| formula | symmetry | functional | band center of the strongest IR absorption [1/cm] | IR intensity of the most intense mode [km/mol] | IR intensity summed over all modes [km/mol] | highest LO frequency of the IR-active modes [1/cm] |
|---|---|---|---|---|---|---|
| PbGe(PO4)2 | C2/c | DFT (r2SCAN) | 956 | 2262 | 9897 | 1220 |
| rhombohedral YBiMg2O6 | R3 | DFT (r2SCAN) | 449 | 1951 | 7191 | 652 |
| trigonal SbB2O4F | P3_2 | DFT (r2SCAN) | 992 | 1271 | 8017 | 1171 |
| RbPt2Se3 | R-3m | r2SCAN+rVV10 and r2SCAN | 228 | 103 | 219 | 232 |
| orthorhombic SrAg2SnS4 | I222 | DFT (r2SCAN) | 166 | 301 | 2049 | 371 |
| orthorhombic Sr4FeRuO8 | Cmmm | r2SCAN+U and HSE06 | 357 | 2361 | 15673 | 756 |
| low-temperature lithium orthoarsenate | - | DFT (r2SCAN) | 416 | 624 | 3650 | 899 |
| Ba5P2O2 | Ima2 | r2SCAN+rVV10 and r2SCAN | 164 | 1149 | 5853 | 392 |